Compound & Space group & System & Theory & Remark & Result \\
\hline
thermal ALD of Rh from Rh(MeCp)(1,3-chd) and HCOOH (precursor first) on Rh(100) & - & doses: 10 Pa for 2 s then 100 Pa for 10 s, with 5 s purges, chd: 1,3-cyclohexadiene & a mean-field microkinetic model on r2SCAN+rVV10//rev-vdW-DF2 (worse than guessing on published processes) & this model missed its lab check; the model has no sink for the precursor's carbon, so any that stays limits growth; self-limited growth, with solid C favoured & net Rh gain per ALD cycle at a substrate temperature of 400 °C 1.6 atoms/nm² \\
gas-phase addition RuO4 + SiCl(CH3)3 → RuO3(Si(CH3)3(O))Cl & - & - & transition-state theory with Eckart tunneling on PBE0-D3(BJ)//ωB97X-D3(BJ) & not checked against measurements; may be far slower at low pressure & log10 k$_{HPL}$ at 100 °C (k in cm³/molecule/s) -33.9; log10 k$_{HPL}$ at 200 °C (k in cm³/molecule/s) -29.7; log10 k$_{HPL}$ at 300 °C (k in cm³/molecule/s) -27.0; log10 k$_{HPL}$ at 400 °C (k in cm³/molecule/s) -25.1 \\
interstitial O near the interface of amorphous Al2O3 on bixbyite In2O3(001) & - & 2.7 Å into the amorphous Al2O3 from interface 2, bonded to 1 Al + 1 In + 1 O at charge +2, bonded to 2 Al + 2 In at charge -2 & HISS & one site in one model; shallow levels aren't counted; includes a wider rearrangement of the stack; the defect moves or rebonds away from this site; its depth differs with its charge & charge state of lowest formation energy with E$_F$ at the VBM of In$_2$O$_3$ in the bixbyite structure 2 e; stable charge state with the Fermi level at the conduction band minimum of bixbyite In$_2$O$_3$ -2 e \\
hydrolytic scission of the Si–N linkage of Si(OSiH$_3$)$_2$(NH$_2$)-NHSiH$_3$, a molecular model of silicon oxynitride, facilitated by NH$_3$ in aqueous medium & - & 3 further explicit waters, etchant at 1 mol/L, associative path & ωB97M-V/C-PCM//B3LYP-D4 & this method missed its lab check; probably overstates the barrier, as another protonated group would leave first; ωB97M-V's Si-N barriers are far below those from measured etch rates & effective activation Gibbs energy at 25 °C (maximum rise above the lowest preceding minimum, reactants included) 63.0 kJ mol⁻¹; log10 of the per-bond transition state theory rate in s⁻¹ at 25 °C in 1 M etchant 1.8 \\
clean Si$_{0.5}$Ge$_{0.5}$(001)-(2×1) surface & - & band of the wag of SiH2 bonded to two Si (mixed with the twist of SiH2 bonded to two Si; rock of SiH3 bonded to Si; one mode per cell) at the reacting site after the step Si2H6(g) → Si2H5* + H* (at the two atoms of one dimer (bare Si and bare Si)), 2.5 nm² cell & r2SCAN+rVV10 & the product may have lower forms & assigned motion's contribution to the vibrational band 52 % \\
restructured form of amorphous Al$_2$O$_3$ with F & - & one impact of a neutral 50 eV Ar atom, incident along the normal, on a line that passes 0.41 Å from Al 1.6 Å below the top and 1.94 Å from O 0.8 Å below the top, slab at 0 K, at the moment of the greatest force on the projectile & r2SCAN+rVV10 on r2SCAN geometries & not checked against measurements; one trajectory, not a mean; a learned potential made the glass & E$_{pot}$ relative to the resting slab plus the isolated projectile 25.26 eV \\
vacancy on the Si site near the SiO$_2$-on-4H-SiC(1-100) interface & - & 1.0 Å into the 4H-SiC from interface 1, at a site bonded to 3 C + 1 O & TASK & one site in one model; the defect moves or rebonds away from this site; includes a wider rearrangement of the stack; not converged with the cell's size; the same calculation in HSE06 missed its lab check & effective U for charge state +2 1.59 eV \\
amorphous indium-gallium oxide (1:2 In:Ga) & - & O atom (bonded to 1 In and 2 Ga; 2.34 Å from the defect) at an O vacancy holding one H (charge -1; as H on metal; the missing O was bonded to 3 Ga; nearest metals Ga at 1.6 Å, In at 2.2 Å, Ga at 2.3 Å, Ga at 2.9 Å and Ga at 3.4 Å) & LAK on r2SCAN geometries & such values missed their lab check; a learned potential made the glass; metals trap two of the electrons, and in HSE06 such forms are almost never as stable as charge +1 & ¹⁷O C_Q 4.62 MHz \\
MoH2Cp2 adsorbed on Si-terminated tetragonal MoSi2(112) precovered with 6.1 Cl per nm² & - & 1.65 nm² cell & RPBE//rev-vdW-DF2 & the same calculation in rev-vdW-DF2 missed its lab check on clean surfaces; the surface itself rearranges; includes a transfer of charge that depends on the cell, and is probably overstated; the search may have missed a lower arrangement of the layer; may include a further rebuilding of the surface & adsorption energy E$_{ads}$ (negative = bound) -0.14 eV \\
p(2×2)-reconstructed Ge(100) slab (initially adsorbate-free, tilted dimers) with HCl added at an areal density of 3.1 nm⁻² & - & recoil ejection of Cl from the surface, kick along the outward normal to the Cl atom, which has 1 Cl-Ge bond to the surface and is outermost, 1.28 nm² cell at 0 K & r2SCAN molecular dynamics & this method missed its lab check on differences between elements' cohesive energies & recoil energy threshold 3.96 eV; recoil threshold in units of the frozen-atom removal energy 1.09 \\
the gas-phase protolysis V(N(CH3)2)4 + CH3OH → V(N(CH3)2)3(CH3O) + HN(CH3)2 & - & - & PW6B95-D3(BJ)//ωB97X-D3(BJ) & the same calculation in ωB97M-V missed its lab check on transition metals' reaction enthalpies & 298 K reaction enthalpy -38.5 kJ mol⁻¹ \\
homogeneous gas reaction in which TiHI$_3$ and BH$_3$ swap ligands to yield TiH$_2$I$_2$ and BH$_2$I & - & - & ωB97X-D3(BJ) & - & r(Ti–H) for the bond formed in the first product 1.67 Å; Mayer bond order of the new Ti-H bond in the first product 0.98; Hirshfeld charge of Ti in the first product 0.34 e; distance between the newly bonded B and I atoms in the second product 2.10 Å; Mayer bond order of the new B-I bond in the second product 1.36; Hirshfeld atomic charge of B in the second reaction product 0.12 e \\
β-Si$_3$N$_4$(0001) with NH$_2$ and NH coverages of 6.0 and 6.0 nm⁻² & - & etch step (*N)2(*NH)SiBr + HF(g) + H2O(g) → (*N)2SiBrF···*NH2 + H2O(g) (HF adding across the Si-N back bond (to *NH), with H2O as the proton's relay), 1.50 nm² cell & HSE06-D3(BJ)//r2SCAN+rVV10 with a ωB97M-V cluster correction & r2SCAN+rVV10 missed its lab check on barriers; a proton is already shared or passed in the adsorbed state & energy barrier from the adsorbed reactants to the transition state 1.88 eV \\
monoclinic hafnium oxide & - & Si substitutional on Hf next to a W substitutional on Hf (SiHf–WHf), charge +1, spin 1/2, about C1 symmetry, nucleus: O with 1 W at 1.91 Å and 2 Hf at 2.23 to 2.28 Å, 1.91 Å from the atom with the most spin & r2SCAN on HSE06 geometries & - & C$_Q$(¹⁷O) 2.09 MHz; spin density integrated over the atom's Voronoi cell 0.024 electrons \\
decomposition of surface-bound N$_2$H$_4$ to surface-bound NH$_2$NH and H on Ru(10-15) with 5.9 coadsorbed C$_2$H$_5$ per nm² & - & 1.35 nm² cell & RPBE//rev-vdW-DF2 & the layer has a lower arrangement that the search missed; the barrier may be too high, as the path starts above the reactants' lowest state; the search may have missed a lower arrangement of the layer; the reactant is unbound in this method, so this means little & activation barrier relative to the adsorbed reactant 1.20 eV \\
Hf(cyclo[CCHCHCHCH])Cp adsorbed on Si-terminated HfSi(210) (axes b < c < a) & - & - & rev-vdW-DF2 & this method missed its lab check & formation energy with Hf(s), CH$_4$(g) and H$_2$(g) as reference states 8.74 eV \\
Al$_7$BN$_8$ & #8 & Cd substitutional on B (CdB), an ordered alloy, in the growth that favours it most, with chemical potentials relative to the elements of 0 eV for Cd and -1.72 eV for B & r2SCAN with HSE06 band edges & the host itself is unstable; the chemical potentials are unsure; not converged with the cell's size; the defect may not keep this charge in a larger cell; not checked against measurements & E$_{form}$ at the VBM (q = +1) 2.13 eV \\
the reaction Ni(iPr-amd)2* → Ni(iPr-amd)* + iPr-amd* on Al/Ni-terminated NiAl(110) precovered with 8.5 H per nm² & - & 1.64 nm² cell, iPr-amd: N,N'-diisopropylacetamidinate & RPBE//rev-vdW-DF2 & the barrier may be far too high, as the path may not begin at the reactant's lowest pose; the surface itself rearranges; DFT didn't follow the whole path; the reactant is unbound in this method, so this means little & activation barrier relative to the adsorbed reactant 0.27 eV \\
amorphous gallium-zinc oxide (1:5 Ga:Zn) & - & O atom (neighbours Ga at 1.88 Å (which has 4 O), Zn at 1.94 Å (4 O), Zn at 2.05 Å (4 O), Zn at 2.27 Å (4 O); 2.79 Å from the defect) at an O vacancy (charge +2; the missing O was bonded to 4 Zn; nearest metals Zn at 2.1 Å, Zn at 2.6 Å, Zn at 2.7 Å, Zn at 2.8 Å and Zn at 3.4 Å) & LAK on r2SCAN geometries & such values missed their lab check; a learned potential made the glass & ¹⁷O C_Q 2.87 MHz; quadrupolar asymmetry 0.71 \\
the gas-phase ligand exchange SiH2F2 + BH3 → SiH3F + BH2F & - & - & PBE0-D3(BJ)//ωB97X-D3(BJ) & not checked against measurements & 298 K reaction enthalpy -3.9 kJ mol⁻¹ \\
Nb in place of one Ta atom 3.3 Å below the Si-terminated TaSi2(10-12) surface & - & - & rev-vdW-DF2 & - & perpendicular height of niobium measured from the outermost atoms of the clean surface -3.30 Å; off-site displacement of Nb 0.00 Å; Nb–Si nearest-neighbour distance 2.60 Å; Nb–Ta nearest-neighbour distance 3.22 Å; partial charge on Nb from Bader analysis 0.79 e; maximum relaxation distance of any host atom 0.01 Å \\
rock-salt SrO with 8 Ba for Sr in 16 formula units & - & one quasi-random cell, stress-free, space group P1 & DD-PBE0 on r2SCAN+rVV10 geometries & not checked against measurements & calculated band gap 4.34 eV \\
HfF$_4$(-111) & - & reaction HfH* + F* + H2(g) → HfH2* + HF(g) at a top Hf atom (originally bonded to 6 F), 1.78 nm² cell & rev-vdW-DF2//r2SCAN+rVV10 & not checked against measurements & ligand uptake energy (negative = exothermic) 2.09 eV \\
alpha-quartz silica & - & Al substitutional on Si next to an interstitial Li atom (Al$_{Si}$–Li$_{i}$), charge -1, spin 1/2, about C1 symmetry, nucleus: O with 2 Si at 1.60 to 1.63 Å, 3.63 Å from the atom with the most spin & DFT-HSE06 & this charge is never the stable one & a$_{iso}$(¹⁷O) -28.4 MHz; anisotropic ¹⁷O hyperfine coupling constant b (A∥ = a + 2b) -4.10 MHz; C$_Q$(¹⁷O) -5.35 MHz; η$_{EFG}$ 0.27; spin density integrated over the atom's Voronoi cell 0.035 electrons; atomic s spin population ρ$_s$ (PAW sphere) 0.003 electrons \\
the aqueous cleavage of the Si-O bond of Si(NH2)3-OSiH3 (a cluster model of silicon oxynitride) by H2PO4⁻ & - & 3 further explicit waters, etchant at 1 mol/L, associative path & ωB97M-V/C-PCM//B3LYP-D4 & this method missed its lab check; the change with temperature is unreliable; probably overstates the barrier, as another protonated group would leave first & log10 of the per-bond transition state theory rate in s⁻¹ at 80 °C in 1 M etchant -1.1; log10 of the per-bond transition state theory rate in s⁻¹ at 160 °C in 1 M etchant 1.0 \\
Si(110) surface with each topmost Si atom bonded to one H atom & - & etch step Cl2(g) → Cl (held as an anion, near the surface but with no covalent bond to it) + Cl (on the site's neighbour Si), with the surface's Si-Si parted, and Si-H formed (the first reaction of Cl2 near the Si-Si chain bond of (*Si)(*SiH)2SiH), 1.25 nm² cell & HSE06-D3(BJ)//r2SCAN+rVV10 & r2SCAN+rVV10 missed its lab check on barriers; a lower path may exist; another bond may react more easily; the path was followed in a higher electronic state & energy barrier from the adsorbed reactants to the transition state 1.00 eV; saddle-point energy relative to the separated-reactant asymptote 0.81 eV; reverse activation barrier 0.37 eV; ΔE‡_overall (maximum of E$_j$ − E$_i$ with state j after state i) 1.00 eV \\
amorphous gallium-zinc oxide (2:1 Ga:Zn) & - & O atom (of a hydroxyl; neighbours Ga at 1.85 Å (which has 4 O), Ga at 2.09 Å (5 O); H at 0.987 Å; 0.99 Å from the defect) at interstitial H (charge +1; as a hydroxyl; nearest metals Ga at 2.3 Å, Ga at 2.4 Å, Ga at 2.6 Å, Zn at 2.6 Å and Zn at 3.0 Å), 1 eV broadening, energy scale calibrated to ZnO's measured peak & r2SCAN with a full core hole & such values missed their lab check; a learned potential made the glass & O K-edge absorption onset at a cross section of 0.25 Mb 533.38 eV; O K-edge XAS centroid (528–548 eV) 539.73 eV; location of the 1st of 3 maxima in the O K-edge absorption cross-section 534.8 eV; absorption peak position E$_{peak}$ at the O K edge (peak 2 of 3) 538.1 eV; O K-edge XAS peak energy E$_{peak}$ (3rd of 3) 541.0 eV \\
interstitial H in amorphous In-W-Zn oxide (In:W:Zn = 3:1:2) & - & mean over sites & DFT-HSE06 & a learned potential made the glass; not checked against measurements; in r2SCAN it would probably ionise first at some sites & E$_a$,min of a single metal-to-metal H hop, q = -1 0.89 eV \\
zinc oxide & - & Ga substitutional on Zn next to a Zn vacancy (GaZn–VZn), in its lowest form at each charge & DFT-HSE06 & not checked against measurements & charge-state transition level (+/0) referenced to the VBM 0.47 eV; pressure coefficient of the energy separation from the VBM up to the (+1/0) level -21 meV/GPa; pressure dependence of the (+1/0) level depth below E$_C$, d(E$_C$ − E$_T$)/dP 37 meV/GPa \\
amorphous oxide with a metal composition of In:Ga:Zn = 2:3:1 & - & In atom (bonded to 6 O at 2.07 to 2.36 Å) (the higher in coupling of 2 such), defect-free, quenched sample 6 & r2SCAN with semicore states & such values missed their lab check, which had only other elements; a learned potential made the glass; the sign means little, as η is near 1 & ¹¹⁵In C_Q -236 MHz \\
gallium nitride & - & Li substitutional on Ga next to a Mn substitutional on Ga (LiGa–MnGa), charge -2, Cs symmetry, local vibrational mode: the 3rd highest of 8, in a phonon gap & HSE06 at r2SCAN's lattice & its lab check passed, but had no case like this & harmonic frequency 502 cm^-1 \\
amorphous Ga2O3 & - & O atom (of a hydroxyl; neighbours Ga at 1.90 Å (which has 5 O), Ga at 2.10 Å (6 O); H at 0.973 Å; 0.97 Å from the defect) at interstitial H (charge +1; as a hydroxyl; nearest metals Ga at 2.3 Å, Ga at 2.6 Å, Ga at 2.7 Å, Ga at 2.7 Å and Ga at 2.9 Å) & LAK on r2SCAN geometries & such values missed their lab check; a learned potential made the glass & ¹⁷O C_Q -6.40 MHz; quadrupolar asymmetry 0.66 \\